Calculated properties

Q: What does LDA give for BrClHf2N2 (space group R3m)?
A: The lowest Γ-point phonon frequency excluding acoustic modes (imaginary reported as negative) is 93.57 cm^-1.

Task: estimate the SCAN result for Co substituting for Ni (next to 8 Fe, 3 Ni and 1 Pt) in Fe5PtNi4 (space group Pmmm) (25% Co).
Answer: mean density of states in a window of roughly ±0.4 eV centred on E_F 0.667 states/eV per atom, degree of spin polarisation around E_F -56.97 %, total spin magnetic moment of the cell 18.84 μ_B and largest local magnetic moment (spin contribution) 3.065 μ_B

Task: estimate the PBEsol+D3 result for BiSbSe2Te (space group C2/m) (remark: doubtful: the gap is so narrow that the bands may be inverted).
Answer: hole effective mass m_h* harmonically averaged over directions 0.093 m₀

Q: What does GGA-PBEsol give for tetragonal BCr(110) surface (4.1 Å thick)?
A: The work function Φ is 5.14 eV.
In experiments on BCr (Cmcm), the work function is 3.03 eV (298 K).

Task: estimate the GGA-PBE result for the tungsten gallium silicide W9Ga2Si16 (space group P1) (well-separated dopants) (remark: doubtful).
Answer: pair association energy (negative favors association) 0.146 eV

Task: estimate the PET-MAD-S 1.6 (machine-learned potential) result for Hf3Ti2MoN6 (space group P-62m).
Answer: Hill shear modulus 194.0 GPa, polycrystalline Young's modulus (Hill) 461.8 GPa, maximum zone-centre phonon frequency ω_max of the modelled cell 702.6 cm^-1, ΔH_mix relative to HfTiN2 (P-6m2) and HfMoN2 (P-6m2) -61.35 meV atom⁻¹, ν_VRH 0.190 and longitudinal wave speed c_L in a polycrystal 6.885 km/s

Q: What does HSE06@PBE give for substitutional W on the Mo site in 2H-MoTe2 (+1% (0001) epitaxial strain, dopant fraction 1/8)?
A: The computed maximum gap around the Fermi energy is 1.055 eV and the computed energy separation between the highest filled and lowest empty states is 1.055 eV.
Measurements on undoped MoTe2 (P63/mmc) find a band gap of 1.0 eV (indirect, bulk).

Task: estimate the LDA (VWN) result for substitutional Ca on the Sc site (site 2 of 2) in scandium indium nitride Sc4InN5 (space group R-3m) (doped with 25% calcium).
Answer: computed maximum gap around the Fermi energy 0.848 eV and computed energy separation between the highest filled and lowest empty states 0.000 eV

Q: What does GGA-PBEsol give for Pt3Au (space group Pm-3m)?
A: The bulk elastic modulus is 261 GPa.

Task: estimate the GGA-PBEsol result for a neutral As monovacancy (next to 6 Ag and 3 Ca) in calcium silver arsenide CaAgAs (space group P31m) (pure-element reservoirs, 27-atom supercell) (remark: doubtful: it includes the strain energy of another functional's geometry).
Answer: ΔE_f 2.35 eV

Task: estimate the B3LYP result for the barium strontium hafnium oxide BaSrHf2O6 (space group Cmmm).
Answer: computed band-gap energy 5.47 eV

Q: What does GGA-PBE give for the rubidium calcium zinc bromide Rb2CaZnBr6 (space group Fm-3m) (remark: doubtful)?
A: The hole effective mass m_h* harmonically averaged over directions is 1.254 m₀.

Q: What does rev-vdW-DF2 give for a two-dimensional structure of monoclinic GeP (1 layer thick)?
A: The hole effective mass m_h* harmonically averaged over directions is 0.505 m₀.

Task: estimate the PBE+D3(BJ) result for a two-dimensional structure of In2SSe (space group P63mc) (2 layers thick).
Answer: cleaving energy 0.30 J m⁻²

Q: What does SCAN give for the (10-10) surface of Cd6Te5Se (space group P31m) (20.8 Å film)?
A: The computed minimum direct energy gap is 1.237 eV.

Task: estimate the GGA-PBE result for the potassium rubidium mercury oxide KRb3Hg2O4 (space group Amm2).
Answer: Hill shear modulus 11.85 GPa, polycrystalline Young's modulus (Hill) 30.52 GPa and maximum zone-centre phonon frequency ω_max of the modelled cell 591.3 cm^-1

Q: What does GGA-PBEsol give for a (11-20) slab of indium aluminum oxide InAlO3 (space group R3m) (8.1 Å thick)?
A: The ionization potential (IP) is 6.57 eV.

Q: What does GGA-PBEsol give for substitutional Se on the N site in zinc-blende AlN (substituted fraction x = 1/27) (remark: doubtful)?
A: The total spin magnetic moment of the cell is 0.333 μ_B and the largest local magnetic moment (spin contribution) is 0.002 μ_B.

Q: What does GGA-PBEsol give for the hafnium cobalt nickel silicide HfCoNiSi2 (space group I-4m2)?
A: The mean density of states in a window of roughly ±0.2 eV centred on E_F is 0.692 states/eV per atom, the degree of spin polarisation around E_F is 5.26 % and the largest local magnetic moment (spin contribution) is 0.288 μ_B.

Task: estimate the GGA-PBE result for the strontium cadmium iron oxide Sr3CdFe2O6 (space group C2/m).
Answer: atomic volume 14.5 Å³ per atom

Q: What does GGA-PBE give for a neutral In-on-Al antisite (site 2 of 2) in InGaAl2Se6 (space group R3) (40-atom cell) (remark: doubtful)?
A: The mean density of states in a window of roughly ±0.4 eV centred on E_F is 0.024 states/eV per atom.

Q: What does HSE03 give for BiC3InN6 (space group R3c)?
A: The computed maximum gap around the Fermi energy is 3.423 eV and the computed energy separation between the highest filled and lowest empty states is 3.423 eV.

Q: What does GGA-PBEsol give for a neutral Te monovacancy in BeCTeTi (space group R3m) (28 atoms/cell)?
A: The mean density of states in a window of roughly ±0.4 eV centred on E_F is 0.456 states/eV per atom.

Q: What does PBE+D3(BJ) give for Sb substituting for Te (site 2 of 3) in Ga4Te3Se (space group P3m1) (1 in 12) (remark: doubtful)?
A: The substitutional energy is 1.04 eV.